We ran DFT (r2SCAN) on Hf-doped ZnO (P63mc, 1.39% of Zn sites substituted, 5.9×10²⁰ cm⁻³) (without spin-orbit coupling, periodic arrangement of neutral dopant atoms, undoped bulk r2SCAN cell dimensions) (remark: not checked against measurements) and found that its EF − EC is 1.210 eV. When Zr-doped β-Ga2O3 (C2/m, 8.33% of Ga sites substituted, 3.2×10²¹ cm⁻³) (neutral dopants periodically arranged on sites with 6-fold oxygen coordination, undoped lattice constants from r2SCAN, SOC omitted) is calculated with DFT (r2SCAN) (remark: not checked against measurements; the Fermi level is uncertain), the EF − EC is 1.681 eV. We ran LAK on r2SCAN geometries on the 3C polytype of SiC (F-43m) in which arsenic substitutes for 0.926% of the silicon atoms (4.5×10²⁰ dopants per cm³) (without spin-orbit coupling, periodic arrangement of neutral dopant atoms, undoped bulk r2SCAN cell dimensions) (remark: not checked against measurements) and found that its electron Fermi energy (EF − Ec) with the donors replaced by host atoms and their electrons compensated by jellium is 0.296 eV. When crystalline InAs (F-43m) containing 6.25 Sn_In impurities per hundred In sites (1.1×10²¹ cm⁻³) (periodic dopant array, charge state q = 0, cell fixed to the undoped r2SCAN+rVV10 lattice, no SOC) is calculated with HSE06 on r2SCAN geometries (remark: not checked against measurements), the Fermi level relative to the conduction band minimum in the rigid-band model of the undoped host with the same number of electrons is 1.501 eV and the N(EF) of the undoped host with rigid bands filled to the same electron concentration is 5e+21 per eV per cm³. We ran DFT (r2SCAN) on SiGe (F-43m) with Sb on 3.7% of the Si sites (8.7×10²⁰ cm⁻³) (ordered alloy, periodic array of neutral dopants, at the undoped r2SCAN lattice, no spin-orbit coupling) (remark: not checked against measurements) and found that its electron Fermi energy (EF − Ec) with the donors replaced by host atoms and their electrons compensated by jellium is 0.260 eV. When In2O3 (Ia-3) doped on In sites at an atomic ratio Sn/(Sn + In) = 6.25% (1.9×10²¹ cm⁻³) (periodic supercell, dopant charge state q = 0, site next to 6 O, undoped r2SCAN cell parameters, site point group -3, SOC not included) is calculated with TASK on r2SCAN geometries (remark: not checked against measurements; another form is close in energy, and other methods may prefer it), the electron Fermi energy (EF − Ec) with the donors replaced by host atoms and their electrons compensated by jellium is 1.611 eV. When Si-doped β-Ga2O3 (C2/m, 1.67% of Ga sites substituted, 6.3×10²⁰ cm⁻³) (neutral dopants periodically arranged on sites with 4-fold oxygen coordination, undoped lattice constants from r2SCAN, SOC omitted) is calculated with TASK on r2SCAN geometries (remark: not checked against measurements), the Fermi level relative to the conduction band minimum in the rigid-band model of the undoped host with the same number of electrons is 0.773 eV and the N(EF) of the undoped host with rigid bands filled to the same electron concentration is 1.4e+21 per eV per cm³. We ran LAK on r2SCAN geometries on rhombohedral InGaZnO4 (R3m) with Y substituting for 25% of the Zn (3.1×10²¹ dopants per cm³) (crystalline, Ga and Zn in distinct layers, ordered neutral dopants, lattice constants fixed at pristine r2SCAN values, SOC neglected) (remark: not checked against measurements) and found that its EF − EC is 1.893 eV. We ran TASK on r2SCAN geometries on SiGe (F-43m) with P on 3.12% of the Ge sites (7.3×10²⁰ cm⁻³) (ordered alloy, periodic array of neutral dopants, at the undoped r2SCAN lattice, no spin-orbit coupling) (remark: not checked against measurements) and found that its EF − EC is 0.224 eV. When 4H-SiC:Sb (P63mc, 0.781% of Si sites, [Sb] = 3.8×10²⁰ cm⁻³) (dopants: neutral and periodic, site: hexagonal, neighbors: 4 C, lattice: undoped r2SCAN, site symmetry: 3m, SOC: off) is calculated with DFT (r2SCAN) (remark: not checked against measurements; another form is close in energy, and other methods may prefer it), the Fermi level relative to the conduction band minimum in the rigid-band model of the undoped host with the same number of electrons is 0.212 eV and the N(EF) of the undoped host with rigid bands filled to the same electron concentration is 4e+21 per eV per cm³. We ran HSE06 on r2SCAN geometries on As-doped Si3Ge (P-4m2, 2.08% of Si sites substituted, 7.5×10²⁰ cm⁻³) (ordered alloy, periodic array of neutral dopants, site beside 2 Si and 2 Ge, at the undoped r2SCAN lattice, site symmetry mm2, no spin-orbit coupling) (remark: not checked against measurements; another form is close in energy, and other methods may prefer it; the sampled k-points may miss some valleys) and found that its EF − EC is 0.372 eV. When rhombohedral InGaZnO4 (R3m) with Hf substituting for 11.1% of the Ga (1.4×10²¹ dopants per cm³) (crystalline, Ga and Zn in distinct layers, ordered neutral dopants, lattice constants fixed at pristine r2SCAN values, SOC neglected) is calculated with DFT (r2SCAN) (remark: not checked against measurements), the EF − EC is 1.299 eV. We ran HSE06 on r2SCAN geometries on crystalline GaAs (F-43m) containing 6.25 Ge_Ga impurities per hundred Ga sites (1.4×10²¹ cm⁻³) (without spin-orbit coupling, periodic arrangement of neutral dopant atoms, undoped bulk r2SCAN cell dimensions) (remark: not checked against measurements; the sampled k-points may miss some valleys) and found that its electron Fermi energy (EF − Ec) with the donors replaced by host atoms and their electrons compensated by jellium is 0.833 eV. When crystalline InP (F-43m) containing 6.25 Se_P impurities per hundred P sites (1.2×10²¹ cm⁻³) (periodic dopant array, charge state q = 0, cell fixed to the undoped r2SCAN+rVV10 lattice, no SOC) is calculated with LAK on r2SCAN geometries (remark: not checked against measurements), the Fermi level relative to the conduction band minimum in the rigid-band model of the undoped host with the same number of electrons is 0.910 eV and the N(EF) of the undoped host with rigid bands filled to the same electron concentration is 8.1e+21 per eV per cm³. We ran DFT (r2SCAN) on InP (F-43m) with S on 6.25% of the P sites (1.2×10²¹ cm⁻³) (periodic array of neutral dopants, at the undoped r2SCAN+rVV10 lattice, no spin-orbit coupling) (remark: not checked against measurements; the sampled k-points may miss some valleys) and found that its electron Fermi energy (EF − Ec) with the donors replaced by host atoms and their electrons compensated by jellium is 1.031 eV. We ran TASK on r2SCAN geometries on I-doped ZnO (P63mc, 6.25% of O sites substituted, 2.6×10²¹ cm⁻³) (without spin-orbit coupling, periodic arrangement of neutral dopant atoms, undoped bulk r2SCAN cell dimensions) (remark: not checked against measurements) and found that its Fermi level relative to the conduction band minimum in the rigid-band model of the undoped host with the same number of electrons is 1.711 eV and its N(EF) of the undoped host with rigid bands filled to the same electron concentration is 3.2e+21 per eV per cm³. We ran HSE06 on r2SCAN geometries on bulk InP (F-43m) in which 3.7% of the indium sites are occupied by silicon (impurity density 7.3×10²⁰ cm⁻³) (periodic dopant array, charge state q = 0, cell fixed to the undoped r2SCAN+rVV10 lattice, no SOC) (remark: not checked against measurements) and found that its Fermi level relative to the conduction band minimum in the rigid-band model of the undoped host with the same number of electrons is 1.006 eV and its N(EF) of the undoped host with rigid bands filled to the same electron concentration is 4.7e+21 per eV per cm³. We ran TASK on r2SCAN geometries on bulk SiGe (F-43m) in which 0.926% of the germanium sites are occupied by bismuth (impurity density 2.2×10²⁰ cm⁻³) (ordered-alloy model without spin-orbit coupling, periodic arrangement of neutral dopant atoms, undoped bulk r2SCAN cell dimensions) (remark: not checked against measurements) and found that its electron Fermi energy (EF − Ec) with the donors replaced by host atoms and their electrons compensated by jellium is 0.103 eV. When Zr-doped ZnO (P63mc, 6.25% of Zn sites substituted, 2.6×10²¹ cm⁻³) (without spin-orbit coupling, periodic arrangement of neutral dopant atoms, undoped bulk r2SCAN cell dimensions) is calculated with LAK on r2SCAN geometries (remark: not checked against measurements), the EF − EC is 2.245 eV. We ran TASK on r2SCAN geometries on In2O3 (Ia-3) with Sn on 1.56% of the In sites (4.8×10²⁰ cm⁻³) (periodic array of neutral dopants, site beside 6 O, at the undoped r2SCAN lattice, site symmetry -3, no spin-orbit coupling) (remark: not checked against measurements; another form is close in energy, and other methods may prefer it) and found that its Fermi level relative to the conduction band minimum in the rigid-band model of the undoped host with the same number of electrons is 0.758 eV and its N(EF) of the undoped host with rigid bands filled to the same electron concentration is 1.1e+21 per eV per cm³. We ran TASK on r2SCAN geometries on Si3Ge (space group P-4m2) with 4.17% of the Si atoms replaced by Bi (1.5×10²¹ cm⁻³) (ordered alloy, periodic array of neutral dopants, site beside 2 Si and 2 Ge, at the undoped r2SCAN lattice, site symmetry mm2, no spin-orbit coupling) (remark: not checked against measurements; another form is close in energy, and other methods may prefer it; the sampled k-points may miss some valleys) and found that its electron Fermi energy (EF − Ec) with the donors replaced by host atoms and their electrons compensated by jellium is 0.622 eV. We ran LAK on r2SCAN geometries on bulk GaAs (F-43m) in which 3.7% of the gallium sites are occupied by silicon (impurity density 8.1×10²⁰ cm⁻³) (without spin-orbit coupling, periodic arrangement of neutral dopant atoms, undoped bulk r2SCAN cell dimensions) (remark: not checked against measurements; the sampled k-points may miss some valleys) and found that its EF − EC is 0.648 eV. When P-doped 4H-SiC (P6₃mc, 1.3×10²¹ cm⁻³, 2.78% of Si sites substituted) (periodically repeated neutral dopants, k site coordinated by 4 C, r2SCAN lattice constants of the pristine host, site symmetry 3m, no SOC) is calculated with HSE06 on r2SCAN geometries (remark: not checked against measurements; another form is close in energy, and other methods may prefer it), the electron Fermi energy (EF − Ec) with the donors replaced by host atoms and their electrons compensated by jellium is 0.384 eV. When Si3Ge (space group P-4m2) with 12.5% of the Ge atoms replaced by Te (1.5×10²¹ cm⁻³) (ordered-alloy model without spin-orbit coupling, periodic arrangement of neutral dopant atoms, undoped bulk r2SCAN cell dimensions) is calculated with DFT (r2SCAN) (remark: not checked against measurements), the Fermi level relative to the conduction band minimum in the rigid-band model of the undoped host with the same number of electrons is 0.718 eV and the N(EF) of the undoped host with rigid bands filled to the same electron concentration is 9.8e+21 per eV per cm³. We ran HSE06 on r2SCAN geometries on rhombohedral InGaZnO4 (R3m) with F substituting for 2.78% of the O (1.4×10²¹ dopants per cm³) (crystal with Ga and Zn in separate layers, periodic array of neutral dopants, site beside 1 Ga and 3 Zn, at the undoped r2SCAN lattice, site symmetry m, no spin-orbit coupling) (remark: not checked against measurements; another form is close in energy, and other methods may prefer it) and found that its electron Fermi energy (EF − Ec) with the donors replaced by host atoms and their electrons compensated by jellium is 1.374 eV. When bulk InAs (F-43m) in which 3.12% of the arsenic sites are occupied by tellurium (impurity density 5.6×10²⁰ cm⁻³) (periodic dopant array, charge state q = 0, cell fixed to the undoped r2SCAN+rVV10 lattice, no SOC) is calculated with DFT (r2SCAN) (remark: not checked against measurements), the Fermi level relative to the conduction band minimum in the rigid-band model of the undoped host with the same number of electrons is 1.313 eV and the N(EF) of the undoped host with rigid bands filled to the same electron concentration is 3.1e+21 per eV per cm³. When InGaZnO4 (R3m) with Nb on 11.1% of the Ga sites (1.4×10²¹ cm⁻³) (crystal with Ga and Zn in separate layers, periodic array of neutral dopants, at the undoped r2SCAN lattice, site symmetry m, no spin-orbit coupling) is calculated with LAK on r2SCAN geometries (remark: not checked against measurements; another form is close in energy, and other methods may prefer it), the Fermi level relative to the conduction band minimum in the rigid-band model of the undoped host with the same number of electrons is 1.309 eV and the N(EF) of the undoped host with rigid bands filled to the same electron concentration is 2.1e+21 per eV per cm³. When 4H-SiC (P63mc) with Sb on 1.56% of the Si sites (7.6×10²⁰ cm⁻³) (periodic array of neutral dopants, site beside 4 C (hexagonal), at the undoped r2SCAN lattice, site symmetry 3m, no spin-orbit coupling) is calculated with LAK on r2SCAN geometries (remark: not checked against measurements; another form is close in energy, and other methods may prefer it), the EF − EC is 0.278 eV. When InP (F-43m) with Te on 1.56% of the P sites (3.1×10²⁰ cm⁻³) (periodic array of neutral dopants, at the undoped r2SCAN+rVV10 lattice, no spin-orbit coupling) is calculated with LAK on r2SCAN geometries (remark: not checked against measurements; the sampled k-points may miss some valleys), the EF − EC is 0.720 eV. When InGaZnO4 (R3m) with Ti on 25% of the In sites (3.1×10²¹ cm⁻³) (crystal with Ga and Zn in separate layers, periodic array of neutral dopants, at the undoped r2SCAN lattice, no spin-orbit coupling) is calculated with DFT (r2SCAN) (remark: not checked against measurements; dopant states pin the Fermi level, so the carrier count is an estimate), the EF − EC is 0.748 eV. When the Ia-3 phase of In2O3 with zirconium incorporated at 3.12% of its indium sites (9.5×10²⁰ dopants per cm³) (periodic supercell, dopant charge state q = 0, site next to 6 O, undoped r2SCAN cell parameters, site point group 2, SOC not included) is calculated with TASK on r2SCAN geometries (remark: not checked against measurements; another form is close in energy, and other methods may prefer it), the EF − EC is 1.076 eV. We ran LAK on r2SCAN geometries on GaAs (F-43m) with S on 3.7% of the As sites (8.1×10²⁰ cm⁻³) (periodic array of neutral dopants, at the undoped r2SCAN lattice, no spin-orbit coupling) (remark: not checked against measurements) and found that its Fermi level relative to the conduction band minimum in the rigid-band model of the undoped host with the same number of electrons is 0.620 eV and its N(EF) of the undoped host with rigid bands filled to the same electron concentration is 5.5e+21 per eV per cm³.